DFT results

CuAlBr4 in P-42c, electrons
functional: HSE06+SOC
thermopower S with 1e+18 carriers/cm³ at 600 K: -440 uV/K
thermopower S with 1e+19 carriers/cm³ at 600 K: -247 uV/K
thermopower S with 1e+20 carriers/cm³ at 600 K: -90 uV/K

orthorhombic BaCuTe<sub>2</sub>O<sub>7</sub> in Ama2, at T = 600 K
functional: r²SCAN
intragranular κ<sub>lat</sub> along the a axis (grain size 100 nm): 3.0 W m-1 K-1
lattice contribution to the thermal conductivity along b within one grain of size 100 nm: 0.79 W m-1 K-1
c-axis lattice thermal conductivity of a single 100 nm grain: 2.1 W m-1 K-1

praseodymium iridium germanide PrIr2Ge2 in No. 129
functional: r²SCAN
Pr-projected ⟨ω<sub>ph</sub>⟩: 103 1/cm
Ir-projected ⟨ω<sub>ph</sub>⟩: 118 1/cm
Ge-projected ⟨ω<sub>ph</sub>⟩: 194 1/cm

6H-A Ba<sub>3</sub>NiSb<sub>2</sub>O<sub>9</sub>
functional: r²SCAN+U
highest phonon frequency ω<sub>max</sub>: 761 1/cm
mean vibrational frequency: 301 1/cm
Debye temperature Θ<sub>D</sub> based on the mean phonon frequency ⟨ω⟩: 578 K
largest frequency gap in the phonon band structure: 31 1/cm
energy of zero-point lattice vibrations: 56.1 meV per atom
mass-specific isochoric heat capacity at 298 K: 0.354 J/(g K)

rhombohedral AgInSe<sub>2</sub> in R-3m
functional: r²SCAN
α<sub>a</sub> (300 K): 17.4 ppm/°C
thermal expansion coefficient along the b axis at 300 K: 17.4 ppm/°C
linear thermal expansion coefficient along the c axis at 300 K: 34.0 ppm/°C
measured: AgInSe2 (I-42d): linear thermal expansion coefficient = 1.9 10⁻⁶/K (300 K); AgInSe2 (chalcopyrite, I-42d): linear thermal expansion coefficient = 4.73 10⁻⁶/K (along c, 301 K, X-ray powder diffraction)

triclinic BiMnVO<sub>5</sub> in P-1, at T = 600 K
functional: r²SCAN+U
third-order force as a percentage of the second-order force for classical thermal displacements: 22
percent 4-phonon contribution to τ⁻¹ of heat-carrying phonons: 14
percentage contribution of tunneling to thermal conductivity: 26

tetragonal CoF<sub>3</sub> in I4/mcm
functional: r²SCAN+U
remark: has imaginary modes; without LO-TO splitting
highest phonon wavenumber at q = 0 (without LO–TO splitting): 654 1/cm

hexagonal Y<sub>3</sub>Mg<sub>3</sub>CuZn<sub>2</sub> in P-62m
functional: r²SCAN
a-axis plasma energy: 2.9 eV
ω<sub>p</sub> (E ∥ c): 4.8 eV

cubic Al<sub>8</sub>SbAs<sub>7</sub> in F-43m
functional: r²SCAN
static k value: 10.5

InVF4 in C2/c
functional: r²SCAN+U
magnetic moment per atom: 0.00 μ_B/atom

chalcopyrite CdSiAs<sub>2</sub>
functional: r²SCAN
hole Fröhlich coupling constant: 0.17
Fröhlich α for electrons: 0.10

perovskite HgTiO<sub>3</sub> in R-3c, conduction electrons
functional: HSE06+SOC
thermopower S with 1e+18 carriers/cm³ at 300 K: -394 uV/K
thermopower S with 1e+19 carriers/cm³ at 300 K: -205 uV/K
thermopower S with 1e+20 carriers/cm³ at 300 K: -66 uV/K